Simulation summary

At the LDA level, Al2GaInSb4 [P-4m2] shows a computed lowest direct bandgap of 0.271 eV.